Simulation summary

1. iridium in Fm-3m, #225, cleavage fracture on a (111) plane decorated with Nb_Ir substitutional defects, Nb coverage 3.91 atoms nm⁻² or 1 per 4 primitive 1×1 cells, no net cell charge, cleavage through a 2.22 Å interlayer gap: PBEsol on rescaled r2SCAN geometries (remark: the same calculation in r2SCAN missed its lab check) change in the relaxed work of separation per Nb atom (its segregation energy from the crystal to the new surface, negative if it embrittles) 0.22 eV, relative change in the relaxed work of separation (from the pure crystal's) 2.6 %